Simulation summary

With PBEsol on r²SCAN geometries, we obtain for migration of the Al vacancy in cubic ruthenium aluminide [Pm-3m, #221] (native-atom diffusion, not impurity diffusion) (remark: not checked against measurements; a structure wasn't relaxed in its final electronic state; activation energies built on it missed their lab check) a migration barrier in all three dimensions of 3.18 eV.
Calculations on Fe diffusion via vacancies in cubic titanium nitride [Fm-3m, #225] (on the Ti sublattice, in a pair with one Ti vacancy) with optB86b-vdW on r²SCAN geometries (remark: not checked against measurements; activation energies built on it missed their lab check) yield a migration barrier in all three dimensions of 3.04 eV and a highest saddle-point energy for solute jumps, relative to the most stable solute–vacancy pair of 1.47 eV.
With PBEsol on r²SCAN geometries, we obtain for Cu hopping between interstitial positions in cubic tantalum [Im-3m, #229] (remark: not checked against measurements; activation energies built on it missed their lab check) a migration barrier in all three dimensions of 0.03 eV.
With RPBE, we obtain for the Nb adatom on the Al-terminated D0_22-Al3Nb(103) surface (ideal surface with the energetically preferred termination) (remark: the same calculation in r2SCAN missed its lab check on pure metals' adatoms; its lowest form is Nb on Al's site plus Al adatom; uses lower magnetic states in which it wasn't relaxed; this ideal face wouldn't be stable in equilibrium) a diffusion barrier Em along [010] of 1.18 eV, an activation energy for diffusion along [010] (formation + migration), stoichiometric crystal at 300 °C of 2.31 eV and a height of the saddle point above the unreconstructed defect for motion along [010] of 0.88 eV.
Calculations on Ag hopping between interstitial positions in tetragonal dimolybdenum nitride [I41/amd, #141] with PBEsol on r²SCAN geometries (remark: not checked against measurements; the host's order may not be its lowest; the perfect host can distort, which makes this less sure; a lower, rearranged form of the interstitial may be missing) yield a migration barrier in all three dimensions of 2.22 eV and a solution energy at the highest saddle point, relative to bulk Ag of 7.97 eV.
Calculations on Mo hopping between interstitial positions in cubic zirconium nitride [Fm-3m, #225] with RPBE on r²SCAN geometries (remark: not checked against measurements) yield a migration barrier in all three dimensions of 1.40 eV and a solution energy at the highest saddle point, relative to bulk Mo of 10.69 eV.
With RPBE, we obtain for diffusion of the Rh self-interstitial along the coincidence interface of RhAl(110) with O-terminated α-quartz SiO2(0001) (10:6 heterointerface supercell, azimuthal angle 0°, misfit strain of 0.9% and -1.1% accommodated in SiO2) (remark: the same calculation in r2SCAN missed its lab check; an idealized interface; metastable, as the host can rebuild around the defect) a diffusion barrier along [001] of 3.13 eV.
With DFT (PBEsol), we obtain for interstitial Ti in Ti5Si3 [P63/mcm] (remark: the same calculation in r2SCAN missed its lab check on diffusion in compounds; its lowest form is Ti on Si's site plus Si interstitial) a migration barrier along c of 0.60 eV, an Ea of diffusion along [001], formation energy included, stoichiometric material at 300 °C of 3.05 eV and a c-direction migration barrier Em (reference: lowest metastable intermediate on the path) of 0.43 eV.
With DFT (PBEsol), we obtain for Si on Nb's site paired with one Nb vacancy in NbSi2 [P6222] (remark: the same calculation in r2SCAN missed its lab check on diffusion in compounds; a lower path may exist) a migration barrier in the basal plane of 4.49 eV, an activation energy for diffusion in the basal plane (formation + migration), stoichiometric crystal at 300 °C of 9.88 eV, an Em (⊥ c) from the lowest metastable minimum on the path of 4.33 eV, a migration barrier along c of 4.22 eV and an Ea of diffusion along [001], formation energy included, stoichiometric material at 300 °C of 9.61 eV.
Calculations on migration of the Au_Cu–V_Cu pair in fcc copper (path: the lowest for long-range travel) with RPBE yield a migration energy barrier of 0.70 eV.
Calculations on Sn hopping between interstitial positions in orthorhombic nickel monosilicide [Pnma, #62] (b is the shortest and c the longest lattice vector) with optB86b-vdW on r²SCAN geometries (remark: not checked against measurements) yield a diffusion barrier along [010] of 1.65 eV, a migration barrier in all three dimensions of 2.12 eV and a solution energy at the highest saddle point, relative to bulk Sn of 5.86 eV.
With RPBE, we obtain for a vacancy on the Ti sublattice in orthorhombic TiAl2 [Cmmm, #65] (a < b setting) (remark: the same calculation in r2SCAN missed its lab check on diffusion in compounds; a lower path may exist; uses lower magnetic states in which it wasn't relaxed) a migration barrier along c of 2.99 eV, an Ea of diffusion along [001], formation energy included, stoichiometric material at 300 °C of 4.25 eV and a c-direction migration barrier Em (reference: lowest metastable intermediate on the path) of 2.08 eV.